Formula  Symmetry  System  Theory  Remark  Result
Ti4In  Immm  (010) surface, 7.8 Å film  r2SCAN  -  density of electronic states g(E) within roughly 0.2 eV on either side of the Fermi level 1.683 states/eV per atom
MnAu6Ag2  C2/m  (100)-oriented surface, 8.6 Å thick  LDA  -  density of electronic states g(E) within roughly 0.2 eV on either side of the Fermi level 0.346 states/eV per atom; largest local spin magnetic moment μ_spin 4.200 μB
Ag3Sn  I4/mmm  (100) surface, 8.4 Å film  LDA  doubtful: the k-mesh, or the interpolation on it, may be too coarse  density of electronic states g(E) within roughly 0.2 eV on either side of the Fermi level 0.417 states/eV per atom
CuIn  I4/m  (100) surface, 4.7 Å film  r2SCAN+SOC  -  density of electronic states g(E) within roughly 0.2 eV on either side of the Fermi level 0.407 states/eV per atom